First-principles data

Q: What does DFT (r2SCAN) give for a Si dangling bond (backed by two Si and one Ge, a centre of the Pb family) with added Br near the interface of SiO₂ on Si₀.₇₅Ge₀.₂₅(001) with the in-plane lattice parameter of the Si₀.₇₅Ge₀.₂₅ fixed to that of Si (in the Si₀.₇₅Ge₀.₂₅, 0.9 Å away from interface 1) (remark: one site in one model; the site was built around H, so may be tight; a lower structure may be missing; not checked against measurements)?
A: The defect passivation energy with a reservoir of Br₂ molecules and a mid-gap Fermi level in Si₀.₇₅Ge₀.₂₅ (negative for an exothermic reaction) is -2.17 eV and the reaction energy for defect + HBr → passivated defect + 1/2 H₂ (negative if exothermic), Fermi level at midgap of Si₀.₇₅Ge₀.₂₅ is -1.64 eV.